Calculated properties

Compound & Space group & Functional & Result \\
\hline
CaCu$_{3}$Ga$_{2}$ & P6/mmm & DFT (r2SCAN) & plasma frequency ω$_{p}$ 5.68 eV; rms electron group velocity at E$_{F}$ 7.46 ×10⁵ m/s; resistivity–mean free path product (ρλ) 12.4 ×10⁻¹⁶ Ω m²; lowest Drude plasma frequency 5.01 eV; highest plasma frequency ω$_{p}$ in any direction 6.82 eV; ρ × λ (best axis) 10.2 ×10⁻¹⁶ Ω m² \\
NaFeCrF6 & P321 & r²SCAN+U & depth of the opposite-spin VBM below the overall VBM 1.43 eV; onset of opposite-spin states above the bottom of the conduction band 0.32 eV \\
Ga$_{9}$Sc$_{2}$Zn & P4/mmm & DFT (r2SCAN) & DOS at E$_{F}$ 0.41 per eV per atom \\
Mo$_{2}$Nb$_{5}$W$_{5}$ & C2/m & DFT (r2SCAN) & computed band-gap energy (incl. SOC) 0.00 eV \\
GaPt$_{2}$SrZn & I-4m2 & DFT (r2SCAN) & lightness (L*) 77; CIE 1976 a* coordinate 6; b* value 2; C* (CIELAB color) 6 \\
Y2InSn3 & Cmmm & DFT (r2SCAN) & electric field gradient (EFG) V$_{zz}$ at yttrium nuclei -1.68 ×10²¹ V/m²; asymmetry parameter η of the Y EFG tensor 0.63; electric field gradient (EFG) V$_{zz}$ at indium nuclei 10.4 ×10²¹ V/m²; asymmetry parameter η of the In EFG tensor 0.56; abs(C$_{Q}$) for In 194 MHz; maximum indium nuclear quadrupole resonance (NQR) frequency 31.5 MHz \\
Al$_{3}$Ga$_{8}$ & C2/m & DFT (r2SCAN) & lightness (L*) 98; CIE 1976 a* coordinate 0.00; b* value 0.00; C* (CIELAB color) 0.00 \\
MgPd4P2 & Cmmm & DFT (r2SCAN) & bulk modulus B$_{0}$ 142 GPa \\